First-principles data

Task: estimate the MACE-MPA-0+D3(BJ) (machine-learned potential) result for a Br-for-Se substitution (site 2 of 5) in ordered Ga₀.₈₇₅Al₀.₁₂₅Te₀.₃₇₅Se₀.₆₂₅ (P3m1) (1 out of 15).
Answer: energy of substitution 0.3 eV

Q: What does r²SCAN give for a neutral Zn-site vacancy (site 1 of 4) in Mg3 S2 Se5 Zn4 (R3m) (42-atom supercell, elemental reference states)?
A: The energy of formation is 3.9 eV.

Task: estimate the PBEsol result for a neutral Mg-site vacancy in ordered Mg₀.₅Cd₀.₅Te (Pmn2₁) (32-atom supercell, elemental reference states) (remark: doubtful).
Answer: energy of formation 3.8 eV

Q: What does BEEF-vdW give for Co₅Pt₂Pd intermetallic (Pmm2)?
A: The density of states within about 0.4 eV of the Fermi energy is 1.106 states/eV per atom, the spin polarisation in the vicinity of the Fermi level is -60.64 % and the maximum local spin moment is 1.788 μ_B.

Q: What does HSE06 give for the (100) surface plane of Co₂AgCu intermetallic (I4/mmm) (8.9 Å thick) (remark: doubtful: the cells may be in different spin or electronic states, so their differences needn't come from the stated change)?
A: The maximum local spin moment is 2.257 μ_B.

Task: estimate the r2SCAN+D3(BJ)-ATM result for Hf3PtSe8 (C2/m).
Answer: hole effective mass m_h* harmonically averaged over directions 0.375 m_0

Task: estimate the HSE06 result for TaWN2 (Pc).
Answer: density of states within about 0.4 eV of the Fermi energy 0.294 states/eV per atom and enthalpy of mixing ΔH_mix from the I41md end members WN and TaN 2.415 meV atom⁻¹

Q: What does r2SCAN+rVV10 give for Si substituting for Sb in FrMnSb (P4/nmm) (1 in 8)?
A: The M_tot per cell is 0.977 μ_B and the maximum local spin moment is 4.376 μ_B.

Q: What does r²SCAN give for a neutral Si vacancy (site 3 of 8) in SnSi2 (Pm) (24-atom cell, Sn-rich)?
A: The energy of formation is 2.1 eV.

Q: What does r²SCAN give for Nb2Rh2AsP (P21/m)?
A: The bulk modulus B is 223 GPa.

Q: What does HSE06 give for the (100) surface plane of AuIn₈ intermetallic (I4/mmm) (19.6 Å thick)?
A: The density of states within about 0.2 eV of the Fermi energy is 0.337 states/eV per atom.

Task: estimate the PBEsol result for a Ti-for-Hf substitution in HfNbNiGe₂ (hafnium niobium nickel germanide) (C2/m) (1 out of 6).
Answer: density of states within about 0.4 eV of the Fermi energy 0.517 states/eV per atom

Task: estimate the HSE06 result for Al1 As1 In2 Sb2(100) surface (I4̄m2) (6.6 Å thick).
Answer: calculated E_g (direct) 1.216 eV

Q: What does HSE06 give for Ti substituting for Al (site 1 of 2) in InAl2As3 (Cc) (1 in 12)?
A: The calculated HOMO-LUMO energy gap ΔE_HL is 1.801 eV, the M_tot per cell is 1 μ_B and the maximum local spin moment is 0.890 μ_B.

Q: What does optPBE-vdW give for the (100) surface plane of Ba₇GaBi₂O₂ (barium gallium bismuth oxide) (I4/mmm) (7.9 Å thick)?
A: The work function is 2.7 eV.

Task: estimate the HSEsol result for Br6 Cs1 Ge1 Sb1(112̄0) surface (P312) (10.8 Å thick).
Answer: calculated E_g (direct) 3.163 eV

Task: estimate the HSE06 result for the (010) surface plane of SrLaO₄ (strontium lanthanum oxide) (Cm) (4.1 Å thick) (remark: doubtful: it includes the strain energy of another functional's geometry).
Answer: specific surface energy 0.7 J/m2

Task: estimate the r2SCAN+D3(BJ) result for Ni5 S2 Si1 (I4/mmm).
Answer: calculated band gap 0.0 eV

Q: What does HSEsol give for the (001) surface plane of Sr₂Bi₃ intermetallic (Pnna) (6.6 Å thick) (remark: doubtful: it includes the strain energy of another functional's geometry)?
A: The specific surface energy is 0.7 J/m2.

Q: What does r2SCAN+D3(BJ) give for a neutral Zn-site vacancy (site 1 of 2) in TiRh₄Zn₂Ge (titanium rhodium zinc germanide) (P4/mmm) (32-site supercell)?
A: The density of states within about 0.4 eV of the Fermi energy is 0.232 states/eV per atom.

Task: estimate the HSE06 result for Cs₂NaAlF₆ (cesium sodium aluminum fluoride) (Fm3̄m).
Answer: calculated widest gap in the density of states around E_F 9.203 eV and calculated HOMO-LUMO energy gap ΔE_HL 9.203 eV

Task: estimate the HSE12s result for the (001) surface plane of LiO (lithium oxide) (Pnma) (12.3 Å thick).
Answer: EA 1.0 eV

Task: estimate the LDA result for Ga1 In1 N1 Sb1(100) surface (Pmn2₁) (7.6 Å thick).
Answer: ionization energy 5.1 eV

Task: estimate the PBEsol result for the (010) surface of Sc2Ni2Si (C2/c) (7.5 Å film).
Answer: work function 3.7 eV